Computed values

With r²SCAN, we obtain for an O atom (bonded to 3 Ga; 2.58 Å from the defect) at an O vacancy (charge +2; the missing O was bonded to 3 Ga; nearest metals Ga at 1.6 Å, Ga at 2.1 Å, Ga at 2.2 Å, Ga at 3.1 Å and Ga at 3.3 Å) in amorphous Ga2O3 (remark: not checked against measurements; a learned potential made the glass; includes a lasting rearrangement of the glass; without the cell's charged background, about 0.2 eV higher per unit of positive charge; with the core hole its sign may differ) an initial-state oxygen 1s core-electron binding energy minus its mean value in the film without defects of 0.72 eV and an initial-state chemical shift of the O 1s XPS binding energy from the same atom's defect-free value of 0.16 eV.